Simulation summary

Crystal	Space group	Case	Functional	Remark	Result
ordered GeTe<sub>0.75</sub>Se<sub>0.25</sub>	#160	fluorine replacing tellurium, growth conditions most conducive to defect formation	r2SCAN+rVV10 with HSE06 band edges	-	E<sub>form</sub> (E<sub>F</sub> at midgap) 0.55 eV
diamond (C)	-	substitutional copper	HSE	-	free-to-bound emission linewidth at 300 K (electron capture in charge state 0) 0.31 eV
alpha-Al2O3	R-3c	Cl on O's site next to Y on Al's site	PBE0	the host may rearrange around Cl_O–Y_Al(-1)	(+1/-1) CTL above the VBM 8.28 eV
Rb<sub>2</sub>CrF<sub>5</sub> (100)	#62	top layer Rb (out of RbCr), then 2 F, F, Cr (out of RbCr), Rb<sub>2</sub>F<sub>4</sub> and RbCr, from the bulk band edges	r2SCAN+U	-	electron affinity (EA) 1.8 eV
CsAuF<sub>6</sub> (11-20)	#148	top layer F, then F and F, from the bulk band edges	HSE	-	ionization potential 10.5 eV
ZnGa<sub>2</sub>S<sub>4</sub>	#111	sulfur self-interstitial	r2SCAN with HSE06 band edges	-	zero-phonon line for electron capture in charge state +1 2.42 eV; d<sub>FC</sub> (electron capture, initial charge state +1) 0.33 eV; avg. phonon energy (e⁻ capture at q = +1) 45 meV; lower limit of the Huang-Rhys parameter for electron capture at q = +1 7.4; classical electron capture barrier ΔE<sub>b</sub> (initial charge +1) 3.24 eV; emission maximum assuming radiative electron capture by a center of charge +1 2.08 eV
ordered Ga<sub>0.5</sub>Al<sub>1.5</sub>O<sub>3</sub>	#2	neutral oxygen vacancy, 2i, frac. coords. 0.26 0.51 0.0, μ_O at the O-rich limit	r²SCAN	-	unrelaxed defect formation energy 6.24 eV; total magnetic moment change ΔM 0.0 μ_B
CaZrV<sub>2</sub>O<sub>8</sub>	#119	lanthanum replacing calcium, growth conditions most conducive to defect formation	r2SCAN with HSE06 band edges	further charges may be stable	E<sub>form</sub> (E<sub>F</sub> at midgap) -0.33 eV
Ba<sub>2</sub>InAlO<sub>5</sub>	#194	interstitial barium (Ba<sub>i</sub>) diffusion, ion charge: 2, path: the easiest	HSE06 on a learned potential's paths	-	migration energy ΔE<sub>m</sub> 0.57 eV
CeNiGa<sub>6</sub> (102)	#123	top layer Ga, then 2 Ga	r²SCAN	-	mean in-plane tensile surface stress 1.2 N/m
rutile GeO<sub>2</sub>	#136	vacancy-assisted diffusion of substitutional niobium on germanium sites, charge state -3	HSE	-	[0 0 1] migration barrier 4.17 eV; energy of the highest saddle point for an impurity jump 3.22 eV
C<sub>3</sub>H<sub>3</sub>InO<sub>6</sub>	#173	oxygen self-interstitial, μ<sub>i</sub> fixed by the host's decomposition phases	r2SCAN+rVV10 with HSE06 band edges	-	energy of formation for net charge +1 with the electron chemical potential at the VBM 2.81 eV; energy of formation for net charge 0 with the electron chemical potential at the VBM 3.77 eV; energy of formation for net charge -1 with the electron chemical potential at the VBM 6.75 eV; energy of formation for net charge -2 with the electron chemical potential at the VBM 10.90 eV
PdSn<sub>3</sub> (001)	#64	top layer 3 Sn, then 3 Sn	r²SCAN	-	electron work function 4.3 eV
pyrochlore Gd<sub>2</sub>Ru<sub>2</sub>O<sub>7</sub>	-	neutral gadolinium vacancy, Gd-rich conditions	r²SCAN	-	unrelaxed defect formation energy 11.06 eV; total magnetic moment change ΔM 8 μ_B
SrMg<sub>2</sub>Sb<sub>2</sub>	#164	interstitial hydrogen, growth conditions most conducive to defect formation	r2SCAN+rVV10 with HSE06 band edges	-	E<sub>form</sub> (E<sub>F</sub> at midgap) 1.47 eV
AgAlP<sub>2</sub>S<sub>6</sub>	#43	bromine replacing sulfur, Wyckoff 16b, (x, y, z) = (0.02, 0.24, 0.5)	r2SCAN with HSE06 band edges	further charges may be stable	full width at half maximum of the emission band at 300 K for hole capture at charge -1 0.45 eV
Cd<sub>4</sub>OS<sub>3</sub>	#31	cadmium vacancy, 4b site (0.23, 0.68, 0.0), under growth conditions most favorable to the defect	r2SCAN with HSE06 band edges	-	E<sub>form</sub> (E<sub>F</sub> at midgap) 3.25 eV
Sr<sub>2</sub>Ir<sub>4</sub>AlSi<sub>3</sub> (001)	#115	top layer Si, then 2 Ir and, on the other side, top layer Sr, then Ir	r²SCAN	-	γ<sub>avg</sub> 1.26 J/m^2; average of the principal surface stresses (mean of both faces, tension positive) 1.5 N/m
BiInS<sub>3</sub>	#11	sulfur antisite on the bismuth site	HSE	further charges may be stable	(+1/-1) CTL above the VBM 0.86 eV; (+1/-1) CTL below the CBM 1.11 eV
RbMgCl3	P63/mmc	(10-11) surface, ending in Rb (out of RbCl) over RbCl3, RbCl and Mg, from the bulk band edges	HSE	-	electron affinity (EA) 0.5 eV
MoO<sub>3</sub>-II	#11	interstitial lithium	HSE	further charges may be stable	zero-phonon line (ZPL) for hole capture at q = 0 3.06 eV; Franck–Condon shift for hole capture at charge 0 0.88 eV; E<sub>em</sub> (radiative h⁺ capture, initial charge 0) 2.18 eV; full width at half maximum of the emission band at 300 K for hole capture at charge 0 0.66 eV
BaMn<sub>2</sub>Sn<sub>2</sub> (103)	#139	top layer Mn, then Sn	r²SCAN	-	Mn magnetic moment (topmost sites, within atomic spheres) 4.20 μ_B
TiW3	P4/mmm	(001) surface, ending in TiW over 2 W	r²SCAN	-	electron work function 3.9 eV
Ba5SrO6	C2/m	Ba vacancy, site 4g at 0 0.34 0	r2SCAN with HSE06 band edges	further charges may be stable	(-1/-2) CTL above the VBM 0.70 eV; (-1/-2) CTL below the CBM 2.78 eV